Simulation summary

## Pb2Ti3O8 (#12), biaxial ε_∥ = +1%, (010) plane
LDA results
strain energy: 1.372 meV atom⁻¹
average in-plane stress (σ_xx + σ_yy)/2 (tensile > 0): 1.646 GPa

## RuSn2 (#140), biaxial ε_∥ = -2%, (110) plane
PET-OMAD-S (machine-learned potential) results
strain energy: 11.45 meV atom⁻¹
average in-plane stress (σ_xx + σ_yy)/2 (tensile > 0): -4.999 GPa

## ordered GaSe0.75S1.25 (#1), biaxially strained by +2.4% in the (001) plane, cell otherwise fixed
r2SCAN results
strain energy: 5.648 meV atom⁻¹
average in-plane stress (σ_xx + σ_yy)/2 (tensile > 0): 1.461 GPa

## Pb4SnS4Se (#166), biaxial ε_∥ = +1%, (0001) plane
GAM results
strain energy: 1.278 meV atom⁻¹
average in-plane stress (σ_xx + σ_yy)/2 (tensile > 0): 0.752 GPa